First-principles data

At the PBEsol level, Bi2 Cs1 Pb2 Rb1 (0 1 0) in Imm2 (d_slab = 14.0 Å) shows a CBM depth below vacuum of 3.31 eV.
At the r2SCAN level, the (11-20) surface of HgZnSeTe in P3m1 (8.6 Å film) shows a CBM depth below vacuum of 4.15 eV.
At the EV93 level, a 2D sheet of F1 Ir1 S1 in P3m1 (1-layer) (remark: doubtful) shows a CBM depth below vacuum of 3.35 eV.
According to MS1, the (100) surface of Mg2ZnO3 in P4/nmm (9.0 Å film) has a CBM depth below vacuum of 3.20 eV.
At the HSE06 level, Cu1 Se2 Y1 (11-20) in P3m1 (d_slab = 4.0 Å) shows a CBM depth below vacuum of 2.92 eV.
At the HSE06 level, F5 Fr2 O1 V1 (1 0 0) in I4mm (d_slab = 9.5 Å) shows a CBM depth below vacuum of 4.05 eV.
According to r2SCAN, the (11-20) surface of Na2Li2SrP2 in R-3m (11.1 Å film) has a CBM depth below vacuum of 2.30 eV.
At the HISS level, B substituting for Zn in a sheet of ZnMoO4 (1 in 6) (remark: doubtful) shows a CBM depth below vacuum of 4.75 eV.
At the HSE06 level, As1 Ga1 S1 Zn1 (11-20) in R3m (d_slab = 17.6 Å) shows a CBM depth below vacuum of 3.52 eV.
At the HSE06 level, Br4 Ca1 Li2 (1 1 0) in C2/m (d_slab = 4.0 Å) shows a CBM depth below vacuum of 2.29 eV.
At the PBEsol level, As3 Ga1 In2 (1 1 0) in C2221 (d_slab = 17.0 Å) shows a CBM depth below vacuum of 3.96 eV.
According to r2SCAN+rVV10, Ga2 O7 V2 (1 1 0) in C2/m (d_slab = 14.6 Å) has a CBM depth below vacuum of 4.62 eV.
At the PBEsol level, Br1 H1 S1 Tl2 (1 0 0) in P21/m (d_slab = 12.0 Å) shows a CBM depth below vacuum of 3.03 eV.
According to LDA, Ag2 Cd1 Ge1 Se2 Te2 (1 1 0) in Fmm2 (d_slab = 9.2 Å) has a CBM depth below vacuum of 4.53 eV.
At the PBEsol level, ordered InAs0.5Sb0.5 (1 1 0) in Pmc21 (d_slab = 7.7 Å) shows a CBM depth below vacuum of 3.96 eV.
According to LDA, Cu1 O1 S1 Sc1 (11-20) in R-3m (d_slab = 7.2 Å) has a CBM depth below vacuum of 4.16 eV.